Tricarbonyl(trimethylenemethane)ruthenium adsorbed on a full inhibitor layer of benzoic acid (bound by PhCOOH + OH* → C7H5O2* + H2O; 0.7 per nm²) on methylated amorphous SiO₂ with 2.8 × 10¹⁴ Si-CH₃/cm² and 1.4 × 10¹⁴ OH/cm² (SiOCH model) (1.45 nm² slab cell, gas phase at 10 Pa) was studied in transition-state theory on HSE06-D3(BJ)//r2SCAN+rVV10 (remark: not checked against measurements; one patch of a glass that a learned potential made; the slab may have a lower form; with estimated vibrations), where its log10(equilibrium coverage) of the molecularly adsorbed species at 250 °C, as a fraction of sites and with reactions neglected equals -7.9.